First-principles data

In12La3Mg in P4/mmm by r²SCAN -> L* 90, redness (a*) -1, yellowness (b*) 2, chroma in the CIE L*a*b* colour space 2
CLa6N2O3 in C2/m by r²SCAN -> L* 42, redness (a*) 5, yellowness (b*) -7, chroma in the CIE L*a*b* colour space 9
Pt5RuSc6 in Cmmm by r²SCAN -> L* 74, redness (a*) 5, yellowness (b*) 21, chroma in the CIE L*a*b* colour space 21
ordered Hf0.75Ti0.25 in Imm2 by r²SCAN -> L* 82, redness (a*) -3, yellowness (b*) 4, chroma in the CIE L*a*b* colour space 5